Calculated properties

Task: estimate the hybrid DFT (HSE06) result for ordered GeS0.25Se0.5Te0.25 [R3m, rhombohedral].
Answer: electron band mass 0.23 m₀